compound & symmetry & case & method & result & observed \\
\hline
MnGeO$_3$ ilmenite & - & gap: HSE06, wavelength: 589, thickness: 500 & an independent-particle absorption spectrum (r2SCAN, shifted to HSE06's gap) & calculated optical absorption edge minus bandgap 0.57 eV; RI at 589 nm 1.98; 589 nm birefringence 0.021 & MnGeO3 (orthopyroxene (enstatite type), Pbca): refractive index = 1.834 (single crystal, at 589 nm, greatest principal value) \\
VFe$_6$Ge & R$\bar{3}$m & - & r2SCAN & maximum on-site magnetic moment 2.71 μB; magnetic polarization J 1.61 T; magnitude of the spin polarization at the Fermi level 49 % & - \\
Pb$_2$Nb$_2$O$_7$ & Cmc2$_1$ & (010) face & r2SCAN & electron affinity χ from a semilocal functional 3.72 eV; semilocal IP 6.78 eV & - \\
Rh7Ir3 & C2/m & - & PBEsol & incompressibility 325 GPa & - \\
Ta2Ru3Sn2 & R3m & - & r2SCAN & shear modulus μ 101 GPa; Young's modulus 262 GPa & - \\
Y3Cu4Si4 & Immm & - & r2SCAN & current spin polarization (I$_{maj}$ − I$_{min}$)/(I$_{maj}$ + I$_{min}$) 0.00 %; minimum plasma frequency over all directions 2.43 eV; largest principal value of the plasma frequency tensor 3.89 eV; ρ × λ 30.4 10⁻¹⁶ Ω m²; best-axis ρλ product 21.8 10⁻¹⁶ Ω m²; worst-axis ρλ product 49.8 10⁻¹⁶ Ω m² & - \\
UCs$_2$F$_7$ (001) & P2$_1$/c & - & r2SCAN+rVV10 & surface energy per unit area 0.23 J m⁻² & - \\
Er6InGa2 & Immm & - & r2SCAN & formation enthalpy -0.53 eV/atom & - \\
VS$_2$Cl$_2$ & P$\bar{1}$ & - & r2SCAN+D4 & total magnetic moment per atom 0.00 Bohr magnetons per atom & - \\
Lu3Sb5O12 & I-43m & - & r2SCAN & total magnetic moment per atom 0.00 Bohr magnetons per atom & - \\
EuNiIn5 & P4/mmm & - & r2SCAN & incompressibility 61 GPa & - \\
ScPdGe & P$\bar{6}$2m & (10$\bar{1}$0) face & r2SCAN & surface energy per unit area 1.64 J m⁻² & - \\
TiFeSb & F$\bar{4}$3m & - & r2SCAN, harmonic & lowest zone-center optical phonon frequency from r2SCAN (imaginary modes shown as negative) 210 1/cm; highest zone-centre mode frequency from r²SCAN, neglecting LO–TO splitting 261 1/cm; lowest r2SCAN vibrational frequency among modes that double the unit cell (negative for an imaginary mode) 103 1/cm; frequency of the most unstable phonon mode from r2SCAN (negative, or 0 if all modes are stable) 0 1/cm; highest lattice vibrational frequency from the r2SCAN meta-GGA 261 1/cm; average phonon frequency ⟨ω⟩ calculated with r2SCAN 184 1/cm & - \\
Cu$_7$AuP$_8$N$_{16}$ & I$\bar{4}$ & (100) face & r2SCAN & surface energy per unit area 1.57 J m⁻² & - \\
BaAg$_2$Au$_3$ & Cmcm & (110) face & r2SCAN & surface energy per unit area 0.67 J m⁻² & - \\
Ag$_2$PdPt$_3$S$_8$ & P2/m & - & r2SCAN+rVV10 & mass per unit volume 7.22 g/cm3; signed distance to the hull of all other phases (positive above) 21 meV/atom; cohesive energy per atom 4.17 eV/atom & - \\